{"formula": "Ti₃Ir₂CuGaAl₂", "sg": "No. 38", "xc": "HSE06 hybrid DFT", "theoretical bandgap [eV]": 0.0}
{"formula": "ZrMo2Te6", "sg": "P-31m", "xc": "rVV10", "theoretical bandgap [eV]": 0.0}
{"formula": "SrMgOTe", "sg": "No. 186", "xc": "HSE06 hybrid DFT", "theoretical bandgap [eV]": 3.1}
{"formula": "Y₄InZn intermetallic", "sg": "No. 123", "xc": "rSCAN", "theoretical bandgap [eV]": 0.0}